Q: What does r2SCAN+rVV10 on rev-vdW-DF2 geometries give for an ordered monolayer of the amine C10H6F17N (R-NH2 → RNH2*, R = 1H,1H,2H,2H-perfluorodecyl) on uncoated Cu2O(111) substrate (3.23 molecules per nm², 1 per cell) (remark: this kind of calculation missed its lab check; such changes were mostly too negative; a non-stoichiometric surface may be more stable; includes a rearrangement of the surface)?
A: The vacuum level shift ΔE_vac on coating, excluding band bending is -1.81 eV.

Q: What does r2SCAN+rVV10 on rev-vdW-DF2 geometries give for an ordered monolayer of the carboxylic acid C13H26O2 (R-COOH → RCOO* + ½ H2, R = dodecyl) on bare (111)-oriented silver surface (3.97 molecules per nm², 2 per cell) (remark: this kind of calculation missed its lab check; such changes were mostly too negative)?
A: The work function difference (coated minus uncoated) is -0.35 eV.

Task: estimate the rev-vdW-DF2 result for an ordered monolayer of the carboxylic acid C5H10O2 (R-COOH → RCOO* + ½ H2, R = butyl) on bare (111)-oriented copper surface (4.55 molecules per nm², 1 per cell) (remark: this kind of calculation missed its lab check; such changes were mostly too negative).
Answer: work function difference (coated minus uncoated) -1.10 eV

Task: estimate the rev-vdW-DF2 result for an ordered monolayer of the alcohol C18H38O (R-OH → RO* + H*, R = octadecyl, H* on a surface anion) on bare monoclinic WO3(001) (3.69 molecules per nm², 2 per cell) (remark: this kind of calculation missed its lab check; such changes were mostly too negative; protons moved, so the layer isn't quite the equation's product).
Answer: vacuum level shift ΔE_vac on coating, excluding band bending -1.80 eV

Q: What does optB88-vdW on rev-vdW-DF2 geometries give for an ordered monolayer of the alcohol C8H18O (R-OH → RO* + H*, R = octyl, H* on a surface anion) on bare m-HfO2(001) surface (2.53 molecules per nm², 2 per cell) (remark: this kind of calculation missed its lab check; such changes were mostly too negative)?
A: The vacuum level shift ΔE_vac on coating, excluding band bending is -1.04 eV.

Q: What does rev-vdW-DF2 give for an ordered monolayer of the thiol C12H10S (R-SH → RS* + ½ H2, R = biphenyl-4-yl) on bare Pt(111) (4.28 molecules per nm², 2 per cell) (remark: this kind of calculation missed its lab check; such changes were mostly too negative)?
A: The work function difference (coated minus uncoated) is -2.28 eV.

Task: estimate the BEEF-vdW on rev-vdW-DF2 geometries result for an ordered monolayer of the phosphonic acid C12H24F3O3P (R-PO(OH)2 → RPO3H* + ½ H2, R = 12,12,12-trifluorododecyl) on bare (110)-oriented tungsten surface (3.54 molecules per nm², 1 per cell) (remark: this kind of calculation missed its lab check; such changes were mostly too negative).
Answer: work function difference (coated minus uncoated) -1.29 eV

Task: estimate the r2SCAN+rVV10 on rev-vdW-DF2 geometries result for an ordered monolayer of the thiol C4H10S (R-SH → RS* + H*, R = butyl, H* on a surface anion) on bare wurtzite ZnO(10-10) (2.98 molecules per nm², 1 per cell) (remark: this kind of calculation missed its lab check; such changes were mostly too negative).
Answer: vacuum level shift ΔE_vac on coating, excluding band bending -1.51 eV